First-principles data

Calculations on a (1̄11) slab of triclinic Sn₂In₅Sc₃Zn₂O₁₈ (P1̄, triclinic) with r2SCAN meta-GGA yield a surface energy per unit area of 1.29 J/m2.
Calculations on a (230) slab of orthorhombic zinc beryllium oxide (Zn₃BeO₄) (Pmn2₁, orthorhombic) with r2SCAN meta-GGA yield a surface energy per unit area of 1.21 J/m2.
Calculations on a (0001) slab of trigonal Al₃Si₂AsS₂ (P3m1, trigonal) with r2SCAN meta-GGA yield a surface energy per unit area of 0.04 J/m2.
Calculations on a (110) slab of cubic Al₄ScRbCSe₆ (F4̄3m, cubic) with r2SCAN+rVV10 yield a surface energy per unit area of 0.80 J/m2.
With r2SCAN meta-GGA, we obtain for a (011) slab of orthorhombic lithium indium telluride (Pna2₁, orthorhombic) a surface energy per unit area of 0.35 J/m2.
Calculations on the (100) surface of ZrCoGa2 (I4mm) with r2SCAN meta-GGA yield a surface energy per unit area of 1.76 J/m2.
Calculations on a (011) slab of triclinic Cu₃Sr₄Sb₄S₁₂ (P1, triclinic) with r2SCAN+rVV10 yield a surface energy per unit area of 0.59 J/m2.
With r2SCAN+rVV10, we obtain for a (102) slab of tetragonal BeMgCu₄Si₂Te₈ (P4̄, tetragonal) (remark: may be polar) a surface energy per unit area of 0.56 J/m2.
Calculations on a (101̄4) slab of rhombohedral barium zinc germanide (Ba₄Zn₄Ge₁₉) (R3c, rhombohedral) with r2SCAN meta-GGA (remark: may be polar) yield a surface energy per unit area of 0.77 J/m2.
With r2SCAN meta-GGA, we obtain for a (331) slab of cubic boron nitride (F4̄3m, cubic) (remark: may be polar) a surface energy per unit area of 4.00 J/m2.
With r2SCAN meta-GGA, we obtain for the (110) surface of Bi14WO24 (P1) a surface energy per unit area of 0.25 J/m2.
With DFT (PBEsol), we obtain for a (021) slab of orthorhombic HfTl intermetallic (Cmcm, orthorhombic) a surface energy per unit area of 0.95 J/m2.